First-principles data

Sr3CaMn2W2O12 (space group P1) / r2SCAN+U / net spin moment: 0.00 μB per atom
Mn5PtAs2 (space group P4mm) / r2SCAN+rVV10 / net spin moment: 0.41 μB per atom
CoAgGe (space group I4/mmm) / r²SCAN (remark: the magnetic order is undecided) / net spin moment: 0.00 μB per atom
MgNi2Mn3O8 (space group Imm2) / r2SCAN+U / net spin moment: 0.50 μB per atom